Computed values

| crystal | space group | case | functional | Q_Bader(Cr), q = +4 [e] | Q_Bader(Cr), q = +3 [e] | Q_Bader(Cr), q = +2 [e] | Q_Bader(Cr), q = +1 [e] | Q_Bader(Cr), q = -1 [e] | Q_Bader(Cr), q = -3 [e] |
|---|---|---|---|---|---|---|---|---|---|
| CaF2 | Fm-3m | interstitial Cr | r2SCAN | 2.22 | 1.99 | 1.54 | 0.98 | -0.31 | -1.45 |